InGaZnO4 in the amorphous state, Zn atom (bonded to 4 O; to 5 O without the defect; 2.56 Å from the defect) at an O vacancy holding one H (charge -1; as H on metal; the missing O was bonded to 1 In and 3 Zn; nearest metals Zn at 1.7 Å, Zn at 1.9 Å, Zn at 2.6 Å, In at 3.1 Å and Ga at 3.3 Å) | r2SCAN meta-GGA (remark: not checked against measurements; a learned potential made the glass; metals trap two of the electrons, and in HSE06 such forms are almost never as stable as charge +1; without the cell's charged background, about 0.2 eV higher per unit of positive charge; with the core hole its sign may differ) | initial-state Zn 1s binding-energy shift (relative to its element's mean in the defect-free film) 0.34 eV | initial-state Zn 1s binding-energy shift (relative to the same atom without the defect) 0.36 eV